sodium perrhenate (space group I4₁/amd, tetragonal) by DFT-r2SCAN => theoretical VBM–CBM gap 4.5 eV
Rb₂Au₃Bi (space group R3m, rhombohedral) by DFT-PBE => theoretical VBM–CBM gap 0.0 eV